First-principles data

At the HSE level, the Ge$_2$TaZr$_2$ (100) surface (P4/mbm, #127) (film 3.5 angstroms in thickness) (remark: doubtful: it includes the strain energy of another functional's geometry) shows a γ$_{surf}$ of 2.55 J/m².
According to PET-MAD-S 1.6 (machine-learned potential), the Pt$_2$Ta (001) surface (I4/mmm, #139) (film 8.4 angstroms in thickness) has a γ$_{surf}$ of 2.34 J/m².
According to r2SCAN+SOC, the (101) surface of Mg2Y3Sc (P4/mmm) (10.4 Å film) has a calculated bandgap of 0.00 eV.
At the r2SCAN+SOC level, Na$_2$Pb$_2$S$_3$ (P$\bar{1}$, #2) shows a calculated max. energy gap near E$_F$ of 1.197 eV and a calculated E$_{gap}$ (HOMO-LUMO) of 1.197 eV.
According to HISS+SOC, the Ir$_2$Sc$_3$Sn (110) surface (P4/mmm, #123) (film 8.8 angstroms in thickness) has a density of states within about 0.2 eV of the Fermi energy of 0.493 states/eV per atom.
At the GGA-PBEsol level, neutral V$_{Ti}$ (14-fold site) in Ge$_2$SiTi$_5$ (Fmmm, #69) (simulation box of 32 atoms) shows a density of states within about 0.4 eV of the Fermi energy of 1.020 states/eV per atom.
At the r²SCAN level, the SnTa (001) surface (P2$_1$3, #198) (film 5.4 angstroms in thickness) shows an E$_{vac}$ − E$_F$ of 4.00 eV.
At the HSE level, a (10-10) film of Ca2MgRh3 (about 10 Å thick (on the ordered crystal's own axes), with Sr for the outermost Ca) shows an E$_{vac}$ − E$_F$ of 2.52 eV.
At the GGA-PBEsol level, ClI$_3$Na$_2$Sn (Amm2, #38) shows a ΔE$_f$ of -1.19 eV atom⁻¹.
According to GGA-PBEsol, CuHfInPd (F$\bar{4}$3m, #216) has a compression modulus of 151 GPa.
According to vdW-DF-C09, N$_{O}$ (site 1 of 3) in K$_2$O$_5$S$_2$ (P2$_1$/m, #11) (site fraction 1/20) has a total magnetic moment per cell of 1 Bohr magnetons and a largest on-site spin moment of 0.339 Bohr magnetons.
According to HSE06+D3, a sheet of boron monoselenide (R3m, #160) (4 monolayers) has a cleavage energy E$_{cl}$ of 0.23 J/m².
At the r²SCAN level, the molybdenum monoarsenide (11$\bar{2}$0) surface (P$\bar{6}$m2, #187) (film 8.3 angstroms in thickness) shows a mean nearest-neighbor separation of 2.538 Å, a distance between the top and bottom atomic planes of the slab of 7.439 Å and a minimum atomic pair distance r$_{min}$ of 2.509 Å.
According to GGA-PBEsol, the CuK$_2$S$_4$V (100) surface (Fddd, #70) (film 4.0 angstroms in thickness) has a largest on-site spin moment of 2.100 Bohr magnetons.
At the HSE level, CuHf$_4$Rh (P4/mmm, #123) shows a density of states within about 0.4 eV of the Fermi energy of 0.482 states/eV per atom.
According to HSE, a sheet of CoH$_2$O$_2$ (P$\bar{3}$m1, #164) (number of layers: 1) has a magnetic moment per atom of 0.60 μ_B/atom.